Calculated properties

At the HSE06 hybrid DFT level, Ca2LaRuO6 (P-1) (remark: not the ground state) shows a formation energy of -2.42 eV per atom.

According to r2SCAN meta-GGA, MgHf3N4 (Pm-3m) has a formation energy of -1.83 eV per atom.

At the DFT (PBEsol) level, HfSnO4 (I-4m2) shows a formation energy of -2.59 eV per atom.

According to mBEEF, In3GaTe4 (Cmcm) (remark: doubtful: it includes the strain energy of another functional's geometry) has a formation energy of -0.29 eV per atom.

According to BEEF-vdW, Na2Cu2HfTe4 (C2/m) has a formation energy of -0.60 eV per atom.

At the r2SCAN+SOC level, Ba2SrNa (P4mm) shows a formation energy of 0.02 eV per atom.

At the r2SCAN+SOC level, In3AlSb4 (Pmm2) shows a formation energy of -0.25 eV per atom.

According to DFT (PBEsol), VRuIrPt (Pmmm) has a formation energy of -0.41 eV per atom.

At the r2SCAN meta-GGA level, GaAl3NAs3 (P3m1) shows a formation energy of -0.50 eV per atom.

According to DFT (PBEsol), AgBSnO4 (I-4) has a formation energy of -1.51 eV per atom.

According to r2SCAN+rVV10+SOC, W3Ti (Pmm2) has a formation energy of 0.09 eV per atom.

According to vdW-DF2, InVO4 (F-43m) has a formation energy of -2.09 eV per atom.

At the PET-OMat-S (machine-learned potential) level, Ge3SSeTe (Cm) shows a formation energy of -0.17 eV per atom.

According to r2SCAN+SOC, TiNbAl (P6_3/mmc) has a formation energy of -0.38 eV per atom.

According to DFT-LDA, GaAl3As2Bi2 (P3m1) has a formation energy of -0.10 eV per atom.

At the rSCAN level, SrPtAl (P-62m) shows a formation energy of -0.82 eV per atom.